DFT results

We ran SCAN on Li$_{3}$Au in #225 and found that its ΔE$_{f}$ is -0.51 eV atom⁻¹.